{"formula": "reduced-density amorphous InGaZnO4 (ρ = 5.24 g cm⁻³)", "case": "O atom (neighbours Ga at 1.89 Å (which has 4 O), Zn at 2.05 Å (4 O), In at 2.15 Å (5 O), In at 2.33 Å (4 O); 3.13 Å from the defect) at an O vacancy (charge +1; the missing O was bonded to 2 In and 2 Zn; nearest metals In at 1.8 Å, In at 2.1 Å, Zn at 2.2 Å, Zn at 2.3 Å and Ga at 3.4 Å)", "xc": "LAK on r2SCAN geometries", "remark": "not checked against measurements; a learned potential made the glass; this form is never the stable one in HSE06", "¹⁷O isotropic hyperfine coupling constant [MHz]": -40.1, "¹⁷O HFC tensor principal value of least magnitude [MHz]": -30.8, "principal value of A(¹⁷O) with the second-largest magnitude [MHz]": -31.1, "largest-magnitude ¹⁷O A-tensor principal component [MHz]": -58.4}
{"formula": "amorphous In-Ga-Zn-O (In:Ga:Zn = 1:4:1)", "case": "O atom (neighbours Ga at 1.85 Å (which has 3 O), Ga at 1.85 Å (4 O), Ga at 1.92 Å (5 O); 2.95 Å from the defect) at an O vacancy (charge +1; the missing O was bonded to 1 In and 2 Ga; nearest metals Ga at 1.7 Å, Ga at 2.2 Å, In at 2.5 Å, Ga at 3.1 Å and Ga at 3.4 Å)", "xc": "HSE06 on r2SCAN geometries", "remark": "not checked against measurements; a learned potential made the glass; this form is never the stable one in HSE06", "¹⁷O isotropic hyperfine coupling constant [MHz]": -70.3, "¹⁷O HFC tensor principal value of least magnitude [MHz]": -58.8, "principal value of A(¹⁷O) with the second-largest magnitude [MHz]": -59.2, "largest-magnitude ¹⁷O A-tensor principal component [MHz]": -92.8}
{"formula": "amorphous In-Ga-Zn-O (In:Ga:Zn = 2:1:3)", "case": "O atom (neighbours Zn at 2.00 Å (which has 4 O), In at 2.07 Å (5 O), In at 2.18 Å (6 O), In at 2.20 Å (4 O); 2.6 Å from the defect) at an O vacancy (charge +1; the missing O was bonded to 2 In and 2 Zn; nearest metals Zn at 2.0 Å, In at 2.1 Å, In at 2.4 Å, Zn at 2.8 Å and In at 3.4 Å)", "xc": "LAK on r2SCAN geometries", "remark": "not checked against measurements; a learned potential made the glass; it may ionize in a larger cell; this form is never the stable one in HSE06", "¹⁷O isotropic hyperfine coupling constant [MHz]": -63.0, "¹⁷O HFC tensor principal value of least magnitude [MHz]": -54.1, "principal value of A(¹⁷O) with the second-largest magnitude [MHz]": -54.3, "largest-magnitude ¹⁷O A-tensor principal component [MHz]": -80.6}
{"formula": "amorphous In-Ga-Zn-O (In:Ga:Zn = 1:2:1)", "case": "O atom (neighbours Ga at 1.84 Å (which has 3 O), Ga at 1.90 Å (4 O), Ga at 1.92 Å (4 O); 2.83 Å from the defect) at an O vacancy (charge +1; the missing O was bonded to 3 Ga; nearest metals Ga at 1.8 Å, Ga at 1.9 Å, Ga at 2.1 Å, Zn at 2.7 Å and Ga at 3.6 Å)", "xc": "HSE06 on r2SCAN geometries", "remark": "not checked against measurements; a learned potential made the glass; this form is never the stable one in HSE06", "¹⁷O isotropic hyperfine coupling constant [MHz]": -57.3, "¹⁷O HFC tensor principal value of least magnitude [MHz]": -45.5, "principal value of A(¹⁷O) with the second-largest magnitude [MHz]": -46.1, "largest-magnitude ¹⁷O A-tensor principal component [MHz]": -80.5}
{"formula": "a-GaZnO (Ga:Zn = 1:1)", "case": "O atom (neighbours Ga at 1.92 Å (which has 4 O), Ga at 1.96 Å (3 O), Zn at 1.97 Å (4 O), Zn at 2.07 Å (4 O); 3.31 Å from the defect) at an O vacancy (charge +1; the missing O was bonded to 2 Ga and 1 Zn; nearest metals Ga at 1.9 Å, Zn at 1.9 Å, Ga at 2.5 Å, Zn at 3.0 Å and Ga at 3.4 Å)", "xc": "r2SCAN", "remark": "not checked against measurements; a learned potential made the glass; this form is never the stable one in HSE06", "¹⁷O isotropic hyperfine coupling constant [MHz]": -55.4, "¹⁷O HFC tensor principal value of least magnitude [MHz]": -44.7, "principal value of A(¹⁷O) with the second-largest magnitude [MHz]": -44.9, "largest-magnitude ¹⁷O A-tensor principal component [MHz]": -76.6}
{"formula": "amorphous In-Ga-Zn oxide (In:Ga:Zn = 2:1:2)", "case": "O atom (neighbours Zn at 1.86 Å (which has 3 O), Ga at 1.94 Å (6 O), In at 2.14 Å (5 O); 3.13 Å from the defect) at an O vacancy (charge +1; the missing O was bonded to 1 In, 1 Ga and 1 Zn; nearest metals Ga at 1.7 Å, Zn at 2.0 Å, In at 2.1 Å, In at 3.3 Å and Zn at 3.4 Å)", "xc": "LAK on r2SCAN geometries", "remark": "not checked against measurements; a learned potential made the glass; the structure isn't a minimum in HSE06; this form is never the stable one in HSE06", "¹⁷O isotropic hyperfine coupling constant [MHz]": -32.9, "¹⁷O HFC tensor principal value of least magnitude [MHz]": -21.7, "principal value of A(¹⁷O) with the second-largest magnitude [MHz]": -21.8, "largest-magnitude ¹⁷O A-tensor principal component [MHz]": -55.1}
{"formula": "a-InGaO (In:Ga = 1:2)", "case": "O atom (neighbours Ga at 1.87 Å (which has 4 O), Ga at 1.98 Å (3 O), Ga at 2.04 Å (5 O), In at 2.40 Å (6 O); 2.9 Å from the defect) at an O vacancy (charge +1; the missing O was bonded to 3 Ga; nearest metals Ga at 1.8 Å, Ga at 2.3 Å, Ga at 2.7 Å, Ga at 2.9 Å and Ga at 3.0 Å)", "xc": "r2SCAN", "remark": "not checked against measurements; a learned potential made the glass; it may ionize in a larger cell; this form is never the stable one in HSE06", "¹⁷O isotropic hyperfine coupling constant [MHz]": -101, "¹⁷O HFC tensor principal value of least magnitude [MHz]": -94.0, "principal value of A(¹⁷O) with the second-largest magnitude [MHz]": -94.0, "largest-magnitude ¹⁷O A-tensor principal component [MHz]": -117}
{"formula": "a-InZnO (In:Zn = 1:2)", "case": "O atom (neighbours Zn at 2.11 Å (which has 4 O), In at 2.17 Å (4 O), In at 2.31 Å (6 O), In at 2.35 Å (6 O), In at 2.54 Å (4 O); 2.87 Å from the defect) at an O vacancy (charge +1; the missing O was bonded to 4 In; nearest metals In at 1.9 Å, In at 2.0 Å, In at 2.5 Å, Zn at 2.9 Å and In at 3.0 Å)", "xc": "HSE06 on r2SCAN geometries", "remark": "not checked against measurements; a learned potential made the glass; it may ionize in a larger cell; this form is never the stable one in HSE06", "¹⁷O isotropic hyperfine coupling constant [MHz]": -96.0, "¹⁷O HFC tensor principal value of least magnitude [MHz]": -75.0, "principal value of A(¹⁷O) with the second-largest magnitude [MHz]": -77.0, "largest-magnitude ¹⁷O A-tensor principal component [MHz]": -135}